Calculated properties

r²SCAN gives a (100) slab of half-Heusler HfIrBi an electron work function of 3.77 eV.
r²SCAN predicts that a (101) slab of Ti3BO (Pnma, no. 62) has an electron work function of 3.44 eV.
r²SCAN gives the (041) surface of TiReN3 (Cmcm) an electron work function of 4.04 eV.
r²SCAN predicts that a (0001) slab of Hf2BN (P6_3/mmc, no. 194) has an electron work function of 4.76 eV.
r²SCAN predicts that the (110) surface of ScPt2Zn (Fm-3m) has an electron work function of 4.25 eV.
r²SCAN predicts that a (01-13) slab of V2C (P-3m1, no. 164) has an electron work function of 4.05 eV.
r²SCAN predicts that the (01-18) surface of Ta9Au2 (R-3m) has an electron work function of 4.32 eV.
r²SCAN predicts that the (111) surface of Ta2Ni21B6 (Fm-3m) (no spin) has an electron work function of 4.97 eV.
GGA-PBEsol gives a (310) slab of Y4GaZrS4 (I4/m, no. 87) an electron work function of 2.99 eV.
r²SCAN gives a (101) slab of Ru3Nb4O14 (P4_2/mnm, no. 136) an electron work function of 5.40 eV.
r²SCAN predicts that the (001) surface of CaAcRu2Ge2 (Pmma) has an electron work function of 2.18 eV.
r2SCAN+rVV10 predicts that a (100) slab of Pd8Au7In3 (Cmmm, no. 65) has an electron work function of 5.27 eV.